Calculated properties

Formula & Space group & System & Method & γ$_{surf}$ [J/m²] \\
\hline
Co$_{4}$Ni$_{5}$ & I4/mmm & (100)-oriented surface, slab thickness = 3.7 Å & MEAM (force field) & 2.01 \\